Simulation summary

crystal; space group; functional; remark; ratio of bulk to shear moduli (K/G); longitudinal wave speed c_L [km/s]; sound velocity v_T (shear mode) [km/s]; mean sound velocity v_m [km/s]; θ_D [K]; minimum lattice thermal conductivity [W m-1 K-1]
SrIn2Bi2; No. 194; r2SCAN+rVV10; metallic, and in good metals electrons carry most of the heat; 1.84; 3.05; 1.71; 1.90; 172; 0.33
La2Sc2Si2C; No. 139; r²SCAN; metallic, and in good metals electrons carry most of the heat; 1.43; 5.65; 3.40; 3.76; 395; 0.86
Ge2O3; No. 148; r2SCAN+rVV10; -; 1.64; 4.45; 2.58; 2.86; 361; 0.96
BaCu2Zn5; No. 71; r²SCAN; metallic, and in good metals electrons carry most of the heat; 2.37; 3.37; 1.75; 1.96; 221; 0.55
CrVMo2O6; No. 146; r2SCAN+U; -; 2.50; 7.36; 3.76; 4.21; 564; 1.7
CaPtGa2; No. 63; r²SCAN; metallic, and in good metals electrons carry most of the heat; 2.04; 3.75; 2.04; 2.27; 254; 0.61
Y5Bi4As; No. 139; r2SCAN+rVV10; metallic, and in good metals electrons carry most of the heat; 1.59; 3.92; 2.29; 2.54; 244; 0.49
SrLa3Ru; No. 65; r²SCAN; metallic, and in good metals electrons carry most of the heat; 2.11; 2.95; 1.59; 1.77; 157; 0.30
Zr2Ni2Sn; No. 127; r²SCAN; metallic, and in good metals electrons carry most of the heat; 2.17; 5.38; 2.87; 3.21; 371; 0.93
NbNi12Ga3; No. 123; r²SCAN; metallic, and in good metals electrons carry most of the heat; 2.17; 6.06; 3.24; 3.62; 480; 1.4
HfZr2Ir2CuAl3; No. 38; r²SCAN; metallic, and in good metals electrons carry most of the heat; 2.17; 5.23; 2.79; 3.12; 361; 0.91
LuNiSn4; No. 65; r²SCAN; metallic, and in good metals electrons carry most of the heat; 2.04; 3.76; 2.05; 2.28; 240; 0.55